Simulation summary

## Ti3Ir2ZnO [Fd-3m]
r²SCAN results
volumetric mass density: 10.81 g/cm3
signed distance to the hull of all other phases (positive above): 35 meV atom⁻¹
E_coh: 5.99 eV/atom
Fermi-level density of states: 0.57 per eV per atom